Calculated properties

Compound & Symmetry & Method & Remark & Mixing energy relative to CsKSe and CsKTe in the P4/nmm structure [meV atom⁻¹] \\
\hline
Cs2K2TeSe & Imma & SCAN & doubtful: it includes the strain energy of another functional's geometry & 9.081 \\